When K4IBr2Cl in I4/mmm is calculated with r2SCAN (remark: doubtful: the cell and its end members may not have kept one structure), the mixing energy relative to K4Br3Cl and K4I3Cl in the Im-3m structure is 12.63 meV atom⁻¹.